Calculated properties

According to HSE, In7Ge5 in Pmm2, orthorhombic has an electronic DOS in a window of about ±0.4 eV centered on the Fermi energy of 0.371 states/eV per atom.
According to r²SCAN, Ti6Sc2AsP3 in Amm2, orthorhombic has an electronic DOS in a window of about ±0.4 eV centered on the Fermi energy of 0.747 states/eV per atom.
According to HSE, Ni2TiZr2Si3 in Cmc21, orthorhombic has an electronic DOS in a window of about ±0.4 eV centered on the Fermi energy of 0.367 states/eV per atom.
According to OFR2, Sn2PdAu4Ag in Pm, monoclinic has an electronic DOS in a window of about ±0.4 eV centered on the Fermi energy of 0.354 states/eV per atom.